First-principles data

isolated system of one neutral cobalt atom and one neutral iodine atom, lowest electronic state found, relative to the separate atoms / scalar-relativistic PBE0 (remark: not checked against measurements) / pair interaction energy at an interatomic distance of 1.3 Å 40.66 eV / pair interaction energy at an interatomic distance of 1.4 Å 25.53 eV / pair interaction energy at an interatomic distance of 1.5 Å 15.68 eV / pair interaction energy at an interatomic distance of 1.6 Å 9.044 eV / pair interaction energy at an interatomic distance of 1.8 Å 1.718 eV / pair interaction energy at an interatomic distance of 2 Å -1.391 eV
clean monoclinic ZrO2(-111) slab, surface Zr atom (bonded to 6 O, and to Cl of the adsorbate; 1.3 Å below the adsorbate-free surface's top heavy atom; one of 2 alike) beside reacted Cl2 (split into Cl (on O) and Cl (on Zr)), coverage 0.75 per nm² / r²SCAN+rVV10 (remark: other products may be lower) / length of the shortest zirconium–oxygen bond 2.04 Å / length of the longest zirconium–oxygen bond 2.23 Å / d(Zr–Cl_ads) 2.58 Å